Calculated properties

compound & method & remark & surface reaction energy ΔE, each adsorbate in its own cell [eV] \\
\hline
surface reaction Ru(C2H5)_ads → Ru(C2H4)_ads + H_ads on single-crystal Ru(0001) & r²SCAN+rVV10//rev-vdW-DF2 & this method puts whole depositions too far uphill & -0.48 \\
the reaction CH2CHC(O)CCHC* + O* → CHCHC(O)CCHC* + OH* on Mo(110) & r²SCAN+rVV10//rev-vdW-DF2 & not checked against measurements & 0.55 \\